| crystal | symmetry | theory | result |
|---|---|---|---|
| CaMg4SnBi2 | Amm2, orthorhombic | DFT (r2SCAN) | maximum directional lattice thermal conductivity at 300 K from the Boltzmann transport equation with r2SCAN 2.37 W m-1 K-1 |
| Zn2InGaAs2S2 | Pm | hybrid DFT (HSE06) | calculated min. direct gap 1.37 eV |
| Rb2CdZn2GeTe6 | C2/c | DFT (r2SCAN) | shear modulus G 9 GPa; E 23 GPa |
| CuZn2Au3Si2Te8 | P-4, tetragonal | strained cells' levels (r2SCAN, without spin-orbit coupling) | deformation potential constant for holes 2.4 eV |